First-principles data

Sm3O4Br (P4/mmm, #123)
functional: DFT (PBE)
remark: 4f levels left out
computed energy gap: 1.76 eV

PrHg4Zn2 (I4/mmm, #139)
functional: DFT (r2SCAN)
remark: 4f moments left out
magnetic moment: 0.00 μB/atom